α-Al2O3 [R-3c], C on Al's site next to interstitial O, charge -3, C1 symmetry, local vibrational mode: the 3rd highest of 3
functional: HSE06 at r2SCAN's lattice
remark: its lab check passed, but had no case like this
harmonic wavenumber: 1023 cm-1